First-principles data

gaseous GeF4(NH3) (name: amminetetrafluorogermanium) was studied in PBE0-D3(BJ)//ωB97X-D3(BJ) (remark: not checked against measurements), where its vertical ionization potential equals 12.88 eV, its IE_ad (cation made up of loosely associated fragments) equals 10.32 eV, its EA_ad (anion is a loosely bound fragment complex) equals 1.04 eV and its vertical electron detachment energy of the weakly bound anionic fragment complex equals 3.97 eV. gaseous SnEt4 (name: tetraethyltin) was studied in PBE0-D3(BJ)//ωB97X-D3(BJ) (remark: not checked against measurements), where its vertical ionization potential equals 8.50 eV and its adiabatic IP equals 7.77 eV. Within PBE0-D3(BJ)//ωB97X-D3(BJ), gaseous CH2NMe2 (name: dimethylaminomethyl radical) (remark: not checked against measurements) is found to have a vertical ionization potential of 6.41 eV. Within B2GP-PLYP-D3(BJ)//ωB97X-D3(BJ), gaseous TiCl(NH2)2 (name: diamidochlorotitanium) (remark: not checked against measurements) is found to have a vertical ionization potential of 7.19 eV and an adiabatic IP of 7.08 eV.